crystal; symmetry; case; method; remark; result
Fe7N2Zn; I4/mmm; -; DFT (LDA); -; net spin moment 1.61 μ_B/atom
B2LiRu2; P4/mbm; -; DFT-PBEsol; -; bulk modulus 254 GPa
Al4FeMn3; P4/mmm; biaxial ε_∥ = -1.5%, (110) plane; DFT-r2SCAN; doubtful: it relaxed to a cell whose proportions differ from the given one's by over 8%; "average DOS within approximately ±0.2 eV of the Fermi level 0.455 states/eV per atom; spin polarization ratio near the Fermi energy -40.88 %; maximum spin magnetic moment on a single atom 2.686 μ_B; energy relative to the unstrained structure 19.02 meV atom⁻¹; average in-plane stress (tensile positive) -5.298 GPa"
NiSiSr; P4/nmm; biaxial ε_∥ = +0.5%, (001) plane; DFT-r2SCAN; -; lowest zone-centre optic mode frequency (negative when imaginary) 82.81 cm⁻¹